Calculated properties

formula; symmetry; case; theory; remark; result; experiment
O on N's site beside a vacancy of N in free-standing monolayer h-BN; -; -; dielectric-dependent range-separated hybrid r2SCAN; such values missed their lab check; "double donor level (+2/+1) above Ev 1.23 eV; charge-state transition energy E(+2/+1) on the absolute vacuum scale -6.62 eV; donor level (+1/0) above Ev 2.36 eV; charge-state transition energy E(+1/0) on the absolute vacuum scale -5.49 eV; acceptor ionization energy (0/-1) 5.63 eV; charge-state transition energy E(0/-1) on the absolute vacuum scale -2.22 eV"; -
ferroelectric orthorhombic hafnia; -; F(O), in its lowest form at each charge; DFT-r2SCAN; not checked against measurements; "transition level (+1/-1) above Ev 4.70 eV; shift per unit pressure of the (+1/-1) defect level measured from the valence band edge, ET − EV 13 meV/GPa; pressure coefficient of EC − ε(+1/-1) -2 meV/GPa"; -
3R-MoS2; R3m; Ti on Mo's site; DFT-HSE06; "less sure for a partly filled d or f shell; this method missed its lab check"; "double acceptor level (-1/-2) above Ev 0.59 eV; double acceptor level (-1/-2) below Ec 0.75 eV"; -
alpha-silicon nitride; -; K(Si), on the 6c site with 4 N neighbours at a mean 1.74 Å; r2SCAN with HSE06 band edges; the host's gap may be too narrow; "acceptor ionization energy (0/-1) 1.38 eV; acceptor level (0/-1) below Ec 4.75 eV; double acceptor level (-1/-2) above Ev 3.14 eV; double acceptor level (-1/-2) below Ec 2.99 eV"; -
LiNbO3-type lithium tantalate; -; Hf(Li); DFT-HSE06; "spin-orbit coupling matters here, and is left out; less sure for a partly filled d or f shell; the host's gap is unsure"; "triple donor level (+3/+2) above Ev 5.17 eV; triple donor level (+3/+2) below Ec 0.32 eV"; -
B-tantala; -; P(O), on the 8f site with 2 Ta neighbours at a mean 1.92 Å; DD-RSH-CAM; this method missed its lab check; "transition level (+5/+3) above Ev 3.93 eV; transition level (+5/+3) below Ec 1.72 eV; transition level (+3/-1) above Ev 4.52 eV; transition level (+3/-1) below Ec 1.13 eV"; -
rhombohedral perovskite LAO; -; Sb(La); G₀W₀@r2SCAN + r2SCAN relaxation energies; "r2SCAN misplaces the host's 4f levels; the host's gap may be too narrow; not converged with the cell's size; not checked against measurements"; transition level (+2/0) above Ev 1.34 eV; -
m-zirconium dioxide; -; Te(O), in its lowest form at each charge; DFT-r2SCAN; not checked against measurements; "acceptor ionization energy (0/-1) 4.08 eV; shift per unit pressure of the (0/-1) defect level measured from the valence band edge, ET − EV 16 meV/GPa; pressure coefficient of EC − ε(0/-1) -16 meV/GPa"; -
N_O defect in a free-standing BiOCl monolayer; -; -; r2SCAN+rVV10 with spin–orbit coupling; such values missed their lab check; "transition level (+2/-1) above Ev 0.59 eV; transition level (+2/-1) below Ec 2.26 eV; charge-state transition energy E(+2/-1) on the absolute vacuum scale -7.15 eV"; -
Si (silicon); -; Te(Si); DFT-HSE06; "a less sure level; may be too deep"; "donor level (+1/0) above Ev 0.95 eV; donor ionization energy (+1/0) 0.19 eV"; Si (Fd-3m): defect level below the conduction band 198.8 meV (for Te, neutral substitutional donor, ground state 1s(A1)), defect level below the conduction band 198.8 meV, or 0.1988 eV (for Te, donor, optical ionisation energy)
vanadium on W's site in free-standing monolayer WSe2 (2H) under 4% biaxial tension; -; -; r2SCAN+rVV10; such values missed their lab check; "donor level (+1/0) above Ev -0.32 eV; donor ionization energy (+1/0) 1.43 eV; charge-state transition energy E(+1/0) on the absolute vacuum scale -5.72 eV; acceptor ionization energy (0/-1) 0.57 eV; acceptor level (0/-1) below Ec 0.54 eV; charge-state transition energy E(0/-1) on the absolute vacuum scale -4.83 eV"; -
GaN (gallium(III) nitride); -; V(N)–V(Ga) pair, net spin 0 μB at charge 0 and 1 μB at charge -1; HISS; this method missed its lab check; "acceptor ionization energy (0/-1) 2.04 eV; acceptor level (0/-1) below Ec 2.02 eV"; -
β-gallium(III) oxide; -; V(O), in its lowest form at each charge; DFT-HSE06; "its two charges lie on unlike sites or axes; not checked against measurements"; "transition level (+2/0) above Ev 2.77 eV; shift per unit pressure of the (+2/0) defect level measured from the valence band edge, ET − EV -24 meV/GPa; pressure coefficient of EC − ε(+2/0) 70 meV/GPa"; -
AlN (aluminum nitride); -; Ir(Al), in its lowest form at each charge; DD-r2SCAN; not checked against measurements; "donor level (+1/0) above Ev 2.72 eV; shift per unit pressure of the (+1/0) defect level measured from the valence band edge, ET − EV 8 meV/GPa; pressure coefficient of EC − ε(+1/0) 35 meV/GPa"; -
monoclinic InGaZnO4 (IGZO); P2/m, monoclinic; Os(Ga), with its cations ordered, net spin 1 μB at charge +2 and 0 μB at charge +1; HISS; "the spin is unsure; this method missed its lab check"; "double donor level (+2/+1) above Ev 2.36 eV; double donor level (+2/+1) below Ec 1.68 eV"; -
α-quartz silicon dioxide; -; Be(Si); DFT-HSE06; the host's gap may be too narrow; "double acceptor level (-1/-2) above Ev 3.43 eV; double acceptor level (-1/-2) below Ec 4.39 eV"; -
C-type dysprosia; -; Zr(Dy), on the 8a site with 6 O neighbours at a mean 2.28 Å; r2SCAN with HSE06 band edges + a polaron self-interaction correction; "less sure for a partly filled d or f shell; the host's gap may be too narrow; this method missed its lab check"; "donor level (+1/0) above Ev 4.50 eV; donor ionization energy (+1/0) 0.95 eV"; -
α-GeSe; Pnma; interstitial Al; DFT-HSE06; "a lower state may be missing; this method missed its lab check"; "transition level (+3/+1) above Ev 0.46 eV; transition level (+3/+1) below Ec 0.89 eV"; -
single H atom adsorbed on free-standing puckered SnSe monolayer; -; -; r2SCAN+rVV10; such values missed their lab check; "transition level (+1/-1) above Ev 0.66 eV; transition level (+1/-1) below Ec 0.73 eV; charge-state transition energy E(+1/-1) on the absolute vacuum scale -4.00 eV"; -
corundum (aluminum oxide); -; H(i)–V(Al) pair, in its lowest form at each charge; HSEsol; "the spin is unsure; not checked against measurements"; "acceptor ionization energy (0/-1) 1.32 eV; shift per unit pressure of the (0/-1) defect level measured from the valence band edge, ET − EV 1 meV/GPa; pressure coefficient of EC − ε(0/-1) 48 meV/GPa"; -
Ge (germanium); -; H(Ge); G₀W₀@r2SCAN + r2SCAN relaxation energies; "an unsure finite-size correction; spin-orbit coupling matters here, and is left out; a less sure level; a charge may not be stable; not converged with the cell's size; not checked against measurements"; double acceptor level (-1/-2) above Ev 0.56 eV; -
AlSb (aluminum antimonide); -; Sn(Sb); DFT-HSE06; "spin-orbit coupling matters here, and is left out; may be too deep; a lower state may be missing; not checked against measurements"; "acceptor ionization energy (0/-1) 0.22 eV; acceptor level (0/-1) below Ec 1.54 eV"; -
isolated cobalt adatom on an unsupported 2H-MoTe2 monolayer; -; -; dielectric-dependent range-separated hybrid r2SCAN; "the defect holds the carrier little better than the perfect sheet does; the same atoms are lower as another defect; such values missed their lab check"; "acceptor ionization energy (0/-1) 1.72 eV; acceptor level (0/-1) below Ec 0.18 eV; charge-state transition energy E(0/-1) on the absolute vacuum scale -3.68 eV"; -
cubic yttria; Ia-3, cubic; Ge(Y), in its lowest form at each charge; DFT-HSE06; "its two charges lie on unlike sites or axes; not checked against measurements"; "transition level (+1/-1) above Ev 3.70 eV; shift per unit pressure of the (+1/-1) defect level measured from the valence band edge, ET − EV 49 meV/GPa; pressure coefficient of EC − ε(+1/-1) -20 meV/GPa"; -